Computed values

Calculations on iron vanadium fluoride (FeVF$_{6}$) in P2$_{1}$/c, No. 14 with r²SCAN yield a formation energy of -2.96 eV/atom.

With r²SCAN, we obtain for La$_{3}$Al$_{4}$ intermetallic in Immm, No. 71 a formation energy of -0.45 eV/atom.

With r²SCAN, we obtain for Rb2AgNbS4 in Fddd a formation energy of -1.21 eV/atom.

Calculations on thallium bismuth bromide (TlBi$_{2}$Br$_{7}$) in P$\bar{1}$, No. 2 with HSEsol yield a formation energy of -0.80 eV/atom.

With HSE, we obtain for LiBaPb$_{2}$MgF$_{9}$ in Cm, No. 8 a formation energy of -3.10 eV/atom.

Calculations on TlSe-type TlInS$_{2}$ in I4/mcm, No. 140 with r²SCAN yield a formation energy of -0.69 eV/atom.

Calculations on barium cadmium cobalt oxide (BaCdCo$_{2}$O$_{5}$) in P4mm, No. 99 with r2SCAN+U yield a formation energy of -1.54 eV/atom.

Calculations on NbNI in Pmmn with r2SCAN+D3 yield a formation energy of -0.92 eV/atom.

With r2SCAN+rVV10, we obtain for sodium osmium fluoride (NaOsF$_{6}$) in R$\bar{3}$, No. 148 a formation energy of -2.36 eV/atom.

With r²SCAN, we obtain for aluminum vanadium molybdenum oxide (Al$_{2}$V$_{3}$Mo$_{7}$O$_{18}$) in P1, No. 1 a formation energy of -2.25 eV/atom.

Calculations on manganese aluminum oxide (MnAl$_{2}$O$_{4}$) in I$\bar{4}$, No. 82 with r²SCAN yield a formation energy of -2.82 eV/atom. In the lab, MnAl2O4 (spinel, Fd-3m) shows a formation enthalpy of -501.4 kcal/mol, or -3.106 eV/atom (298 K).

With r²SCAN, we obtain for Hg2CdF4 in P4/nmm a formation energy of -1.81 eV/atom.

With r²SCAN, we obtain for HfFeInAl$_{4}$ intermetallic in P4/mmm, No. 123 a formation energy of -0.26 eV/atom.

Calculations on sodium nickel sulfide (Na$_{2}$Ni$_{3}$S$_{4}$) in Fmmm, No. 69 with r²SCAN yield a formation energy of -0.74 eV/atom.

With r²SCAN, we obtain for potassium sodium lanthanum antimonide (K$_{2}$NaLaSb$_{2}$) in P$\bar{4}$m2, No. 115 a formation energy of -0.86 eV/atom.

With r2SCAN+rVV10, we obtain for Mg2CrPSe in P4/nmm a formation energy of -0.89 eV/atom.

Calculations on BaAl$_{2}$Se$_{2}$S$_{2}$ in Fddd, No. 70 with HSE yield a formation energy of -1.57 eV/atom.

Calculations on sodium manganese iron fluoride (NaMnFeF$_{7}$) in Imma, No. 74 with r2SCAN+U yield a formation energy of -2.77 eV/atom.

Calculations on potassium nickel mercury hydride (K$_{2}$NiHgH$_{6}$) in Fm$\bar{3}$m, No. 225 with r2SCAN+rVV10 yield a formation energy of -0.22 eV/atom.

Calculations on lead niobium sulfide (PbNb$_{3}$S$_{6}$) in P6$_{3}$/mcm, No. 193 with r²SCAN yield a formation energy of -1.23 eV/atom.

With r²SCAN, we obtain for Sr2Fe3NiAs4 in P-1 a formation energy of -0.66 eV/atom.

Calculations on CuSO4 in Pnma with r²SCAN yield a formation energy of -1.22 eV/atom. In the lab, it shows a formation enthalpy of -771.4 kJ/mol (chalcocyanite, 298.15 K).

Calculations on Li$_{3}$SbS$_{3}$ in Pna2$_{1}$, No. 33 with r²SCAN yield a formation energy of -1.10 eV/atom.

With r²SCAN, we obtain for cesium silver fluoride (Cs$_{2}$AgF$_{5}$) in P4/mmm, No. 123 a formation energy of -2.01 eV/atom.

Calculations on cesium lanthanum titanium oxide (CsLaTiO$_{4}$) in P2$_{1}$/m, No. 11 with HSE yield a formation energy of -3.02 eV/atom.

With GGA-PBE, we obtain for barium thulium oxide (BaTm$_{2}$O$_{4}$) in Cmcm, No. 63 a formation energy of -3.30 eV/atom.

With r2SCAN+U, we obtain for Li3Fe(PO4)2 in C2/m a formation energy of -2.45 eV/atom.

Calculations on rubidium palladium arsenide (Rb$_{2}$PdAs$_{2}$) in Cmcm, No. 63 with r²SCAN yield a formation energy of -0.61 eV/atom.

Calculations on CaPt(CN)4 in P4/mmm with r²SCAN yield a formation energy of -0.23 eV/atom.

With r2SCAN+rVV10, we obtain for barium lead tin sulfide (Ba$_{2}$PbSn$_{2}$S$_{5}$) in P$\bar{1}$, No. 2 a formation energy of -1.33 eV/atom.

With r²SCAN, we obtain for Nb5CuP3 in Amm2 a formation energy of -0.72 eV/atom.

Calculations on Ta5Ge3B in P63/mcm with GGA-PBE yield a formation energy of -0.45 eV/atom.